Calculated properties

Q: What does r²SCAN give for La₃Y₂Ga₃O₁₂ (lanthanum yttrium gallium oxide) in Ia3̄d?
A: The weighted surface energy of the Wulff shape is 1.35 J/m^2, the equilibrium crystal shape (ECS) flatness is 1, the elongation of the equilibrium morphology is 1, the ECS sphericity is 0.94 and the 5 nm particle formation energy is -3.054 eV atom⁻¹.

Q: What does r²SCAN give for intermetallic Li₃Sc₅Co₄ in P4/mmm?
A: The weighted surface energy of the Wulff shape is 0.84 J/m^2, the dominant facet family's share of the equilibrium crystal shape (ECS) area is 59 %, the equilibrium crystal shape (ECS) flatness is 2.99, the elongation of the equilibrium morphology is 1, the ECS sphericity is 0.75 and the 5 nm particle formation energy is -0.045 eV atom⁻¹.

Task: estimate the r2SCAN+rVV10 result for Na4Rh2As4F in P4/mnc (face: (0 0 1)) (remark: with most of the surface rearranged).
Answer: weighted surface energy of the Wulff shape 0.79 J/m^2, dominant facet family's share of the equilibrium crystal shape (ECS) area 34 %, equilibrium crystal shape (ECS) flatness 1.31, elongation of the equilibrium morphology 1, ECS sphericity 0.94 and 5 nm particle formation energy -0.732 eV atom⁻¹

Task: estimate the r²SCAN result for Si₃N₄ in P6₃/m.
Answer: weighted surface energy of the Wulff shape 2.15 J/m^2, dominant facet family's share of the equilibrium crystal shape (ECS) area 35 %, equilibrium crystal shape (ECS) flatness 1, elongation of the equilibrium morphology 1.6, ECS sphericity 0.91 and 5 nm particle formation energy -1.022 eV atom⁻¹
In the lab, Si3N4 (phase not stated) shows a mean surface energy of 1.8 J/m² (powder, clean, not oxidised).

Task: estimate the r2SCAN+rVV10 result for Ba₇Zn₂In₄Sn₆Br₂ in R3̄m.
Answer: weighted surface energy of the Wulff shape 0.30 J/m^2, dominant facet family's share of the equilibrium crystal shape (ECS) area 73 %, equilibrium crystal shape (ECS) flatness 4.75, elongation of the equilibrium morphology 1, ECS sphericity 0.62 and 5 nm particle formation energy -0.806 eV atom⁻¹

Q: What does r2SCAN+rVV10 give for Ti₃Cd₂B₄ (titanium cadmium boride) in P3̄m1 (face: (0 0 1))?
A: The weighted surface energy of the Wulff shape is 1.93 J/m^2, the dominant facet family's share of the equilibrium crystal shape (ECS) area is 43 %, the equilibrium crystal shape (ECS) flatness is 2.05, the elongation of the equilibrium morphology is 1, the ECS sphericity is 0.86 and the 5 nm particle formation energy is -0.564 eV atom⁻¹.

Q: What does r2SCAN+U give for FeOF in Pbam?
A: The weighted surface energy of the Wulff shape is 0.79 J/m^2, the dominant facet family's share of the equilibrium crystal shape (ECS) area is 48 %, the equilibrium crystal shape (ECS) flatness is 2.06, the elongation of the equilibrium morphology is 1.14, the ECS sphericity is 0.83 and the 5 nm particle formation energy is -2.039 eV atom⁻¹.

Task: estimate the r2SCAN+rVV10 result for LiHg2InTe4 in I-42m (face: (0 0 1)).
Answer: weighted surface energy of the Wulff shape 0.31 J/m^2, dominant facet family's share of the equilibrium crystal shape (ECS) area 34 %, equilibrium crystal shape (ECS) flatness 1.37, elongation of the equilibrium morphology 1, ECS sphericity 0.90 and 5 nm particle formation energy -0.364 eV atom⁻¹

Q: What does r²SCAN give for Hf3Zr7TlC9Sb in P3m1?
A: The weighted surface energy of the Wulff shape is 0.37 J/m^2, the dominant facet family's share of the equilibrium crystal shape (ECS) area is 90 %, the equilibrium crystal shape (ECS) flatness is 17.09 and the elongation of the equilibrium morphology is 1.

Q: What does r2SCAN+rVV10 give for Cs5BiNbO3 in Cmc21?
A: The weighted surface energy of the Wulff shape is 0.21 J/m^2, the dominant facet family's share of the equilibrium crystal shape (ECS) area is 47 %, the equilibrium crystal shape (ECS) flatness is 1.26, the elongation of the equilibrium morphology is 1.13, the ECS sphericity is 0.91 and the 5 nm particle formation energy is -1.510 eV atom⁻¹.

Q: What does r²SCAN give for intermetallic V₃W in Fm3̄m (face: (1 0 0))?
A: The weighted surface energy of the Wulff shape is 2.85 J/m^2, the equilibrium crystal shape (ECS) flatness is 1, the elongation of the equilibrium morphology is 1, the ECS sphericity is 0.98 and the 5 nm particle formation energy is 0.259 eV atom⁻¹.

Q: What does r2SCAN+rVV10 give for intermetallic Na₂Sc₂Hg₃ in I4/mmm?
A: The weighted surface energy of the Wulff shape is 0.53 J/m^2, the dominant facet family's share of the equilibrium crystal shape (ECS) area is 57 %, the equilibrium crystal shape (ECS) flatness is 3, the elongation of the equilibrium morphology is 1 and the 5 nm particle formation energy is -0.213 eV atom⁻¹.

Q: What does r2SCAN+rVV10 give for intermetallic CsZr₈W₄₄Bi₈ in P4/mmm?
A: The weighted surface energy of the Wulff shape is 0.54 J/m^2, the dominant facet family's share of the equilibrium crystal shape (ECS) area is 85 %, the equilibrium crystal shape (ECS) flatness is 10.83, the elongation of the equilibrium morphology is 1 and the ECS sphericity is 0.42.

Task: estimate the r2SCAN+rVV10 result for Ag in R3̄m.
Answer: weighted surface energy of the Wulff shape 1.25 J/m^2, dominant facet family's share of the equilibrium crystal shape (ECS) area 18 %, equilibrium crystal shape (ECS) flatness 1, elongation of the equilibrium morphology 1.03, ECS sphericity 0.95 and 5 nm particle formation energy 0.169 eV atom⁻¹
As measured, Ag (Fm-3m) has a mean surface energy of 1.14 J/m² (crystal-vapor).

Q: What does GGA-PBEsol give for KTi₃N₄ (potassium titanium nitride) in R3̄m?
A: The weighted surface energy of the Wulff shape is 0.79 J/m^2, the dominant facet family's share of the equilibrium crystal shape (ECS) area is 64 %, the equilibrium crystal shape (ECS) flatness is 1.8, the elongation of the equilibrium morphology is 1, the ECS sphericity is 0.80 and the 5 nm particle formation energy is -1.371 eV atom⁻¹.

Task: estimate the r²SCAN result for Hf3TaWSi3N in P-31m.
Answer: weighted surface energy of the Wulff shape 2.30 J/m^2, dominant facet family's share of the equilibrium crystal shape (ECS) area 24 %, equilibrium crystal shape (ECS) flatness 1, elongation of the equilibrium morphology 1, ECS sphericity 0.96 and 5 nm particle formation energy -0.739 eV atom⁻¹

Task: estimate the r²SCAN result for La10Ru7Rh3Si10 in P-4m2.
Answer: weighted surface energy of the Wulff shape 0.81 J/m^2, dominant facet family's share of the equilibrium crystal shape (ECS) area 60 %, equilibrium crystal shape (ECS) flatness 2.96, elongation of the equilibrium morphology 1, ECS sphericity 0.74 and 5 nm particle formation energy -0.728 eV atom⁻¹

Q: What does r²SCAN give for Ca₂MoTc₂O₁₂ (calcium molybdenum technetium oxide) in C2/c?
A: The weighted surface energy of the Wulff shape is 0.29 J/m^2, the dominant facet family's share of the equilibrium crystal shape (ECS) area is 55 %, the equilibrium crystal shape (ECS) flatness is 1.2, the elongation of the equilibrium morphology is 1.54 and the 5 nm particle formation energy is -2.163 eV atom⁻¹.

Task: estimate the r²SCAN result for K₃Co₂TaN₄ (potassium cobalt tantalum nitride) in P1̄.
Answer: weighted surface energy of the Wulff shape 0.51 J/m^2, dominant facet family's share of the equilibrium crystal shape (ECS) area 31 %, equilibrium crystal shape (ECS) flatness 1.11, elongation of the equilibrium morphology 3.38, ECS sphericity 0.77 and 5 nm particle formation energy -0.345 eV atom⁻¹

Task: estimate the r²SCAN result for Ir₃Ge₇ (iridium germanide) in Im3̄m.
Answer: weighted surface energy of the Wulff shape 0.94 J/m^2, equilibrium crystal shape (ECS) flatness 1, elongation of the equilibrium morphology 1, ECS sphericity 0.95 and 5 nm particle formation energy -0.111 eV atom⁻¹

Task: estimate the r²SCAN result for YRu₂Si₂ (yttrium ruthenium silicide) in I4/mmm.
Answer: weighted surface energy of the Wulff shape 2.00 J/m^2, equilibrium crystal shape (ECS) flatness 1.47, elongation of the equilibrium morphology 1, ECS sphericity 0.93 and 5 nm particle formation energy -0.704 eV atom⁻¹

Q: What does r²SCAN give for pyrochlore-type La₂Zr₂O₇ (remark: with most of the surface rearranged)?
A: The weighted surface energy of the Wulff shape is 1.24 J/m^2, the dominant facet family's share of the equilibrium crystal shape (ECS) area is 99 %, the equilibrium crystal shape (ECS) flatness is 1, the elongation of the equilibrium morphology is 1, the ECS sphericity is 0.93 and the 5 nm particle formation energy is -3.657 eV atom⁻¹.

Q: What does r²SCAN give for PrTh5H3Se10 in P21/m?
A: The weighted surface energy of the Wulff shape is 0.43 J/m^2, the dominant facet family's share of the equilibrium crystal shape (ECS) area is 31 %, the equilibrium crystal shape (ECS) flatness is 1.19, the elongation of the equilibrium morphology is 2.31, the ECS sphericity is 0.83 and the 5 nm particle formation energy is -1.724 eV atom⁻¹.

Task: estimate the r²SCAN result for NaSc6N2 in P-3m1.
Answer: weighted surface energy of the Wulff shape 0.64 J/m^2, dominant facet family's share of the equilibrium crystal shape (ECS) area 64 % and elongation of the equilibrium morphology 1

Task: estimate the r2SCAN+rVV10 result for K₂Zn₂₁Se₂₂ (potassium zinc selenide) in P4̄m2.
Answer: weighted surface energy of the Wulff shape 0.37 J/m^2, dominant facet family's share of the equilibrium crystal shape (ECS) area 54 %, equilibrium crystal shape (ECS) flatness 2.47, elongation of the equilibrium morphology 1, ECS sphericity 0.74 and 5 nm particle formation energy -0.766 eV atom⁻¹

Q: What does r²SCAN give for GdScO₃ (gadolinium scandium oxide) in Pnma?
A: The weighted surface energy of the Wulff shape is 1.37 J/m^2, the equilibrium crystal shape (ECS) flatness is 1.03, the elongation of the equilibrium morphology is 1.04 and the 5 nm particle formation energy is -3.659 eV atom⁻¹.

Task: estimate the r²SCAN result for Hf₁₀Ge₄Si₈SbTe in Pmm2.
Answer: weighted surface energy of the Wulff shape 0.65 J/m^2, dominant facet family's share of the equilibrium crystal shape (ECS) area 71 %, equilibrium crystal shape (ECS) flatness 4.74, elongation of the equilibrium morphology 1, ECS sphericity 0.63 and 5 nm particle formation energy -0.563 eV atom⁻¹

Q: What does r²SCAN give for Zr5TlC4Sb in R3m?
A: The weighted surface energy of the Wulff shape is 0.66 J/m^2, the dominant facet family's share of the equilibrium crystal shape (ECS) area is 68 %, the equilibrium crystal shape (ECS) flatness is 4.56, the elongation of the equilibrium morphology is 1, the ECS sphericity is 0.61 and the 5 nm particle formation energy is -0.696 eV atom⁻¹.

Task: estimate the r²SCAN result for andalusite (Al₂SiO₅).
Answer: weighted surface energy of the Wulff shape 0.97 J/m^2, dominant facet family's share of the equilibrium crystal shape (ECS) area 69 %, equilibrium crystal shape (ECS) flatness 1.15, elongation of the equilibrium morphology 1.55, ECS sphericity 0.82 and 5 nm particle formation energy -3.111 eV atom⁻¹

Q: What does r²SCAN give for CaYSc₂SiAs in P4/nmm?
A: The weighted surface energy of the Wulff shape is 0.85 J/m^2, the dominant facet family's share of the equilibrium crystal shape (ECS) area is 43 %, the equilibrium crystal shape (ECS) flatness is 1.79, the elongation of the equilibrium morphology is 1, the ECS sphericity is 0.86 and the 5 nm particle formation energy is -0.764 eV atom⁻¹.

Q: What does r²SCAN give for Ni₂O₃ (nickel oxide) in R3̄c?
A: The weighted surface energy of the Wulff shape is 1.21 J/m^2, the equilibrium crystal shape (ECS) flatness is 1, the elongation of the equilibrium morphology is 1 and the 5 nm particle formation energy is -0.978 eV atom⁻¹.

Q: What does r²SCAN give for LaNb₃O₆ (lanthanum niobium oxide) in P6₃/mcm?
A: The weighted surface energy of the Wulff shape is 1.74 J/m^2, the dominant facet family's share of the equilibrium crystal shape (ECS) area is 29 %, the equilibrium crystal shape (ECS) flatness is 1.07, the elongation of the equilibrium morphology is 1, the ECS sphericity is 0.96 and the 5 nm particle formation energy is -2.802 eV atom⁻¹.